crystal  space group  system  theory  remark  result
CoNi2Al3  Cmmm  -  DFT (PBE)  -  density of states within about 0.4 eV of the Fermi level 0.550 states/eV per atom; spin polarisation near the Fermi level -2.42 %; largest spin moment on one atom 0.249 μB
L12 AgPt3  Pm-3m  -  DFT (PBEsol)  -  density of states within about 0.4 eV of the Fermi level 0.870 states/eV per atom; Drude plasma energy (mean over directions) 6.609 eV; resistivity times mean free path, ρλ (mean over directions) 6.689 10⁻¹⁶ Ω m²; energy of mixing from Pt and Ag in the Fm-3m structure 27.64 meV/atom
Mg₅Pb  No. 155  V_Pb[0] center, 24-atom supercell  LDA (VWN)  doubtful  density of states within about 0.4 eV of the Fermi level 0.453 states/eV per atom
Ti₃Se₂Te₄  No. 156  -  PBE+D3(BJ)  -  density of states within about 0.4 eV of the Fermi level 0.463 states/eV per atom
Hf3WAl2C2  P3m1  -  DFT (PBEsol)  -  density of states within about 0.4 eV of the Fermi level 0.349 states/eV per atom
Nb₂MoSi₆  No. 21  V_Mo[0] center, 36-atom supercell  optB88-vdW  -  density of states within about 0.4 eV of the Fermi level 0.332 states/eV per atom
YNbSi₄  No. 5  Ta_Nb center, 1-in-5 replacement  DFT (PBE)  doubtful: the average over energy may be far from the value at the Fermi level itself, and can even change the other way  density of states within about 0.4 eV of the Fermi level 0.269 states/eV per atom
3C-elemental silver  -  Pt_Ag center, 1-in-27 replacement  DFT (PBEsol)  doubtful  density of states within about 0.4 eV of the Fermi level 0.238 states/eV per atom
Fe₃Pt₄Ni₅  No. 47  Zn_Pt center (site 1 of 2), doped with 25% zinc  DFT-LDA  -  density of states within about 0.4 eV of the Fermi level 0.980 states/eV per atom; spin polarisation near the Fermi level -54.66 %; net spin moment of the cell 12.67 μB; largest spin moment on one atom 3.031 μB
TaZrCN  P4/mmm  Se substituting for N, 1 in 8  DFT (PBEsol)  -  density of states within about 0.4 eV of the Fermi level 0.325 states/eV per atom
MnVC₂  No. 187  v_V[0] center, 36-atom supercell  r²SCAN+rVV10  -  density of states within about 0.4 eV of the Fermi level 0.359 states/eV per atom
PdNiAuAg  No. 8  Cu_Pd center, doped with 25% copper  DFT-LDA  doubtful  density of states within about 0.4 eV of the Fermi level 0.864 states/eV per atom; spin polarisation near the Fermi level -11.05 %
W2MoReSe8  Pmm2  P substituting for Se (site 1 of 4), 1 in 16  vdW-DF  doubtful: the cells may differ in a second way, such as a distortion that only some of them made, so their differences needn't come from the stated change  density of states within about 0.4 eV of the Fermi level 0.269 states/eV per atom
CoNi₃Si₈  No. 65  Au_Ni center (site 1 of 2), 1-in-6 replacement  DFT (PBEsol)  -  density of states within about 0.4 eV of the Fermi level 0.263 states/eV per atom
LaYPd₅Zn₅  No. 156  In_Zn center (site 3 of 3), 1-in-15 replacement  DFT (PBE)  -  density of states within about 0.4 eV of the Fermi level 0.426 states/eV per atom
Ga₆SbBi₅  No. 25  -  DFT (PBEsol)  -  density of states within about 0.4 eV of the Fermi level 0.102 states/eV per atom